ωB97M-V//ωB97X-D3(BJ) gives gaseous GaH2 (name: gallium dihydride) a Ga 4p character of the vertically ionized orbital of 52 %, a Ga 4s character of the vertically ionized orbital of 20 %, a H 1s character of the vertically ionized orbital of 20 %, a fraction of the vertically ionized orbital outside the occupied free-atom shells of 8 % and a r$_{rms}$ of the orbital vacated on vertical ionisation of 1.7 Å. ωB97M-V//ωB97X-D3(BJ) gives gaseous GaH2(NH3) (name: amminedihydridogallium) a Ga 4p character of the vertically ionized orbital of 59 %, a Ga 4s character of the vertically ionized orbital of 19 %, a H 1s character of the vertically ionized orbital of 14 %, a fraction of the vertically ionized orbital outside the occupied free-atom shells of 7 % and a r$_{rms}$ of the orbital vacated on vertical ionisation of 1.8 Å. ωB97M-V//ωB97X-D3(BJ) gives gaseous GaMe2(NH3) (name: amminedimethylgallium) a Ga 4p character of the vertically ionized orbital of 45 %, a Ga 4s character of the vertically ionized orbital of 22 %, a C 2p character of the vertically ionized orbital of 13 %, a H 1s character of the vertically ionized orbital of 7 %, a fraction of the vertically ionized orbital outside the occupied free-atom shells of 8 % and a r$_{rms}$ of the orbital vacated on vertical ionisation of 1.9 Å. ωB97M-V//ωB97X-D3(BJ) gives gaseous Ga(AsH3) (name: (arsine)gallium) a Ga 4p character of the vertically ionized orbital of 82 %, a H 1s character of the vertically ionized orbital of 6 %, a fraction of the vertically ionized orbital outside the occupied free-atom shells of 9 % and a r$_{rms}$ of the orbital vacated on vertical ionisation of 2.1 Å. ωB97M-V//ωB97X-D3(BJ) predicts that gaseous GaMe(dmae) (name: (2-dimethylaminoethoxo)(methyl)gallium) has a Ga 4p character of the vertically ionized orbital of 35 %, a Ga 4s character of the vertically ionized orbital of 27 %, a C 2p character of the vertically ionized orbital of 13 %, an O 2p character of the vertically ionized orbital of 9 %, a fraction of the vertically ionized orbital outside the occupied free-atom shells of 7 % and a r$_{rms}$ of the orbital vacated on vertical ionisation of 1.9 Å. ωB97M-V//ωB97X-D3(BJ) gives gaseous GaH(OH2) (name: aquahydridogallium) a Ga 4p character of the vertically ionized orbital of 38 %, a H 1s character of the vertically ionized orbital of 30 %, a Ga 4s character of the vertically ionized orbital of 28 % and a r$_{rms}$ of the orbital vacated on vertical ionisation of 1.8 Å. ωB97M-V//ωB97X-D3(BJ) gives gaseous GaMe(iBu) (name: isobutyl(methyl)gallium) a Ga 4p character of the vertically ionized orbital of 39 %, a Ga 4s character of the vertically ionized orbital of 22 %, a C 2p character of the vertically ionized orbital of 21 %, a H 1s character of the vertically ionized orbital of 6 %, a fraction of the vertically ionized orbital outside the occupied free-atom shells of 8 % and a r$_{rms}$ of the orbital vacated on vertical ionisation of 1.9 Å.